Calculated properties

Ir5Tl (Cmmm), on the lattice of Pt5Tl
functional: HISS
density of states within about 0.2 eV of the Fermi energy: 0.572 states/eV per atom

Mo4Pt3Cu (Cmm2)
functional: PBEsol
density of states within about 0.2 eV of the Fermi energy: 0.637 states/eV per atom
GH: 127.7 GPa
Hill-averaged Young's modulus: 333.5 GPa
Poisson's ratio from the Hill-averaged bulk and shear moduli: 0.305
longitudinal sound velocity vl (polycrystalline): 5.562 km/s
speed of sound (shear waves, polycrystal): 2.944 km/s

SrInSnH (P3m1)
functional: PBEsol
bulk elastic modulus: 40 GPa

TiV3C2P2 (P3m1, no. 156)
functional: WC
calculated energy gap: 0.00 eV

ordered BiClI1.5Br0.5 (P1, no. 1)
functional: rVV10
GH: 5.10 GPa
Hill-averaged Young's modulus: 13.27 GPa
Poisson's ratio from the Hill-averaged bulk and shear moduli: 0.301

Ba2ZnAl (R3m, no. 160)
functional: HISS
remark: without LO-TO splitting
highest Γ-point phonon frequency: 191 cm^-1

BeCd2S3 (P-3m1)
functional: r2SCAN+D3(BJ)-ATM
volume per atom: 17.4 Å^3/atom

In2Al2PSb3 (P3m1)
functional: PBEsol
volume per atom: 29.4 Å^3/atom

AgBSe2 (C2/m)
functional: r2SCAN+D3(BJ)
density of states within about 0.2 eV of the Fermi energy: 0.285 states/eV per atom

Pd5Sn7 (I4mm), -3% uniaxial strain along [100]
functional: r²SCAN
lowest Γ-point phonon frequency excluding acoustic modes (imaginary reported as negative): 54.09 cm^-1

TaNb5S6 (P-31m), +1% biaxial strain in the (0001) plane
functional: r²SCAN
unit cell dimension a: 5.753 Å
c: 6.590 Å
ρ: 7.367 g/cm3
nearest-neighbor distance averaged over all atoms: 2.522 Å
min. Nb–1NN distance: 2.525 Å
d_max from Nb to its first coordination shell: 2.536 Å

HfVSe2Te2 (P2/m, no. 10)
functional: LDA
density of states within about 0.2 eV of the Fermi energy: 0.622 states/eV per atom
spin polarization ratio near the Fermi energy: 27.88 %
maximum spin magnetic moment on a single atom: 0.596 Bohr magnetons

LaPtGe2Sn (I4mm)
functional: SevenNet-l3i5 (machine-learned potential)
bulk elastic modulus: 87 GPa

MgScCu2 (Fm-3m, no. 225), -2% equibiaxial strain in (111)
functional: r²SCAN
unit cell dimension a: 6.292 Å
ρ: 5.241 g/cm3
nearest-neighbor distance averaged over all atoms: 2.701 Å
min. Cu–1NN distance: 2.697 Å
d_max from Cu to its first coordination shell: 2.804 Å
(111) out-of-plane strain: 1.314 %

NbMoAl6 (P4/mmm, no. 123)
functional: HSE06
volume per atom: 15.3 Å^3/atom

PtNi3Si2 (P4mm)
functional: r²SCAN
density of states within about 0.2 eV of the Fermi energy: 0.190 states/eV per atom
orientationally averaged unscreened plasma frequency: 3.514 eV
free-carrier plasma energy in the ab plane: 3.718 eV
intraband plasma energy for polarisation parallel to the c axis: 3.066 eV
ρ0λ averaged over transport directions: 25.50 10⁻¹⁶ Ω m²
ρλ perpendicular to the c-axis: 22.59 10⁻¹⁶ Ω m²